Simulation summary

Zr2CuGe (P2_1/m) was studied in r²SCAN, where its magnetic moment at the Cu site equals 0.04 μB.
Within r²SCAN, Ni14GaAs (P4/mmm) is found to have a magnetic moment at the Ga site of -0.03 μB.
MnFeZn6 (P4/mmm) was studied in r²SCAN, where its magnetic moment at the Mn site equals 3.59 μB and its magnetic moment at the Fe site equals 2.58 μB.
Within r²SCAN, Ni3IrPt4 (I4/mmm) is found to have a magnetic moment at the Ir site of 0.18 μB and a magnetic moment at the Pt site of 0.25 μB.
V5Mn4Pd (P4/mmm) was studied in r²SCAN, where its magnetic moment at the Pd site equals 0.13 μB.
SrCr2PaO8 (I-4m2) was studied in r2SCAN+U, where its magnetic moment at the Pa site equals 0.05 μB.
Within r²SCAN, MgVTeO6 (P-31c) is found to have a magnetic moment at the V site of 0.78 μB.
CoRuIr2 (P4/mmm) was studied in r²SCAN, where its magnetic moment at the Co site equals 1.98 μB, its magnetic moment at the Ru site equals -0.30 μB and its magnetic moment at the Ir site equals 0.27 μB.